First-principles data

1. Ag₁₄GaSn [Amm2]: vdW-DF-cx density of states within about 0.4 eV of the Fermi level 0.281 states/eV per atom
2. ScTiP [P4/nmm], (001) surface, 14.1 Å film: v2-sregTM density of states within about 0.2 eV of the Fermi level 0.803 states/eV per atom